Simulation summary

Task: estimate the r2SCAN result for Ti at the fcc Cu Σ9 (221)[1-10] symmetric tilt GB (substitutional at a Cu site 3.4 Å from the GB plane, one solute per 0.77 nm²) (remark: this method missed its lab check).
Answer: solute binding energy relative to a substitutional site in bulk Cu, negative if bound -0.13 eV